{"formula": "intermetallic Mo3IrCuAl3", "sg": "P3m1", "case": "neutral iridium on the copper site (Ir_{Cu}), relative to the pure elements, supercell of 32 atoms", "xc": "PET-OMat-S (machine-learned potential)", "defect formation enthalpy ΔHf [eV]": -2.09}
{"formula": "Al3SbAs2", "sg": "P3m1", "case": "(11-20) surface plane, film thickness 4.2 Å", "xc": "GGA-PBE", "VBM depth below vacuum [eV]": 5.44}